Calculated properties

Cu8Sn3 (space group C2/m) by MS0 => density of states within about 0.4 eV of the Fermi energy 0.291 states/eV per atom